formula & space group & case & functional & theoretical band gap Eg [eV] \\
\hline
WPd₃ & I4/mmm & pressure: 10 GPa & DFT-HSE06 & 0.00 \\